[transition-state theory on optB88-vdW//r2SCAN+rVV10] bare TiN(100), reaction [C5H4N]* + MoCl5 → Cl* + [C5H4N]MoCl4* at a full inhibitor layer of pyridine (bound by pyridine → C5H4N* + ½ H2; 4.5 per nm²), 1.78 nm² cell, gas at 10 Pa (remark: not checked against measurements; a structure isn't fully relaxed; each molecule is taken to wait as the bound ion; from a constrained structure, not a true saddle; its electronic state is in doubt; the adsorbed precursor is ionized, so this holds only at about one per cell; the final products' energy is unknown; with estimated vibrations): log10 of the net rate per site in s⁻¹, ignoring competing reactions (250 °C) = -26.8, log10 of the net rate per site in s⁻¹, ignoring competing reactions (400 °C) = -18.3, log10 of the net rate per site in s⁻¹, ignoring competing reactions (550 °C) = -13.2
[transition-state theory on rev-vdW-DF2//r2SCAN+rVV10] amorphous HfO2 with 6.7 OH/nm², reaction O-H* + Ru(EtCp)2 → O-Ru(EtCp)* + EtCpH (Ru(EtCp)2 = bis(ethylcyclopentadienyl)ruthenium) at a full inhibitor layer of acetic acid (bound by AcOH + OH* → C2H3O2* + H2O; 6.7 per nm²), less one molecule per cell,, in-plane cell area 1.19 nm², pressure of the gas 10 Pa (remark: not checked against measurements; a surface atom is drawn up, over an unknown barrier; an unconfirmed saddle; one patch of a glass that a learned potential made; other bonds change too; with estimated vibrations): log10 of the net rate per site in s⁻¹, ignoring competing reactions (150 °C) = -25.9, log10 of the net rate per site in s⁻¹, ignoring competing reactions (250 °C) = -21.2, log10 of the net rate per site in s⁻¹, ignoring competing reactions (350 °C) = -18.0
[transition-state theory on r2SCAN+rVV10] amorphous SiO2 with a methylated surface, used as a model of SiOCH, having 2.8 Si-CH3 and 1.4 OH per square nanometer, reaction OH* + BuPO3H2 → O2P(OH)Bu* + H2O (BuPO3H2 = butylphosphonic acid), in-plane cell area 1.45 nm², pressure of the gas 10 Pa (remark: this method missed its lab check on sticking probabilities; one patch of a glass that a learned potential made; the slab may have a lower form): log10 of the net rate per site in s⁻¹, ignoring competing reactions (150 °C) = 1.4, log10 of the net rate per site in s⁻¹, ignoring competing reactions (250 °C) = 0.5, log10 of the net rate per site in s⁻¹, ignoring competing reactions (350 °C) = -0.2, log10 of the net rate per site in s⁻¹, ignoring competing reactions (450 °C) = -0.6
[transition-state theory on r2SCAN+rVV10] clean tungsten (110) surface, reaction HfCp(NMe2)3 → C11H22HfN3* + H* (by C-H scission; HfCp(NMe2)3 = (cyclopentadienyl)tris(dimethylamido)hafnium) at a full inhibitor layer of butanoic acid (bound by nPrCOOH → C4H7O* + O* + ½ H2; 4.0 per nm²), less one molecule per cell,, in-plane cell area 1.48 nm², pressure of the gas 10 Pa (remark: not checked against measurements; assumes that the H is carried off; with estimated vibrations): log10 of the net rate per site in s⁻¹, ignoring competing reactions (150 °C) = 1.0, log10 of the net rate per site in s⁻¹, ignoring competing reactions (250 °C) = 1.3, log10 of the net rate per site in s⁻¹, ignoring competing reactions (350 °C) = 0.0
[transition-state theory on ωB97M-V//r2SCAN+rVV10] amorphous Al2O3 with 7.2 OH per nm², reaction O-[C3H9Si]* + MoO2Cl2 → O-MoOCl2(O[C3H9Si])* at a full inhibitor layer of (diethylamino)trimethylsilane (bound by SiMe3(NEt2) + H* → SiC3H9* + C4H11N; 2.7 per nm²), 1.11 nm² cell, gas at 10 Pa (remark: not checked against measurements; one patch of a glass that a learned potential made; the product can fall back, so it assumes a further step that takes 1 s; the slab has a lower form; with estimated vibrations): log10 of the net rate per site in s⁻¹, ignoring competing reactions (250 °C) = -9.7, log10 of the net rate per site in s⁻¹, ignoring competing reactions (400 °C) = -10.6, log10 of the net rate per site in s⁻¹, ignoring competing reactions (550 °C) = -11.3
[transition-state theory on r2SCAN+rVV10] clean copper (111) surface, reaction Hf(NMe2)4 → C8H23HfN4* + H* (by C-H scission; Hf(NMe2)4 = tetrakis(dimethylamido)hafnium) at a full inhibitor layer of acetic acid (bound by AcOH → C2H3O2* + ½ H2; 6.7 per nm²), in-plane cell area 1.48 nm², pressure of the gas 10 Pa (remark: not checked against measurements; assumes that the H is carried off; the inhibitors move aside, over an unknown barrier; with estimated vibrations): log10 of the net rate per site in s⁻¹, ignoring competing reactions (150 °C) = -12.0, log10 of the net rate per site in s⁻¹, ignoring competing reactions (250 °C) = -10.8, log10 of the net rate per site in s⁻¹, ignoring competing reactions (350 °C) = -9.9
[transition-state theory on rev-vdW-DF2//r2SCAN+rVV10] clean ruthenium (0001) surface, reaction [C2H5O]* + RuCp2 → C5H5* + [C2H5O]Ru(C5H5) (RuCp2 = bis(cyclopentadienyl)ruthenium) at a full inhibitor layer of ethanol (bound by EtOH → C2H5O* + ½ H2; 5.7 per nm²), in-plane cell area 1.57 nm², pressure of the gas 10 Pa (remark: not checked against measurements; a lower path may exist; from a constrained structure, not a true saddle; with estimated vibrations): log10 of the net rate per site in s⁻¹, ignoring competing reactions (150 °C) = -37.6, log10 of the net rate per site in s⁻¹, ignoring competing reactions (250 °C) = -30.5, log10 of the net rate per site in s⁻¹, ignoring competing reactions (350 °C) = -25.6
[transition-state theory on HSE06-D3(BJ)//r2SCAN+rVV10] amorphous Si3N4 with 4.3 NH2 and 4.3 NH per 100 Å² of surface, reaction [C5H9O2]* + HfCl4 → Cl* + [C5H9O2]HfCl3 at a full inhibitor layer of pivalic acid (bound by tBuCOOH + NH2* → C5H9O2* + NH3; 3.4 per nm²), less one molecule per cell,, in-plane cell area 1.16 nm², pressure of the gas 10 Pa (remark: not checked against measurements; an unconfirmed saddle; its edge-sharing tetrahedra may be unusually reactive; one patch of a glass that a learned potential made; the slab has a lower form; with estimated vibrations): log10 of the net rate per site in s⁻¹, ignoring competing reactions (150 °C) = -10.9, log10 of the net rate per site in s⁻¹, ignoring competing reactions (250 °C) = -6.9, log10 of the net rate per site in s⁻¹, ignoring competing reactions (350 °C) = -6.0
[transition-state theory on rev-vdW-DF2//r2SCAN+rVV10] hydroxylated m-ZrO2(-111) surface (4.5 bridging OH/nm²), reaction [C2H5O]* + MoO2Cl2 → Cl* + [C2H5O]MoO2Cl at a full inhibitor layer of ethanol (bound by EtOH + OH* → C2H5O* + H2O; 4.5 per nm²), in-plane cell area 1.33 nm², pressure of the gas 10 Pa (remark: not checked against measurements; no saddle was found; other bonds change too; the products lie above the transition state; with estimated vibrations): log10 of the net rate per site in s⁻¹, ignoring competing reactions (250 °C) = 4.1, log10 of the net rate per site in s⁻¹, ignoring competing reactions (400 °C) = 4.1, log10 of the net rate per site in s⁻¹, ignoring competing reactions (550 °C) = 4.1
[transition-state theory on r2SCAN+rVV10] clean molybdenum (110) surface, reaction [C4H7O]* + Mo(PhEt)2 → [C4H7O]Mo(PhEt)* + PhEt (Mo(PhEt)2 = bis(ethylbenzene)molybdenum) at a full inhibitor layer of butanal (bound by butanal → C4H7O* + ½ H2; 5.9 per nm²), less one molecule per cell,, in-plane cell area 1.54 nm², pressure of the gas 10 Pa (remark: not checked against measurements; from a constrained structure, not a true saddle; the true top may be higher; with estimated vibrations): log10 of the net rate per site in s⁻¹, ignoring competing reactions (150 °C) = -31.0, log10 of the net rate per site in s⁻¹, ignoring competing reactions (250 °C) = -25.5, log10 of the net rate per site in s⁻¹, ignoring competing reactions (350 °C) = -21.7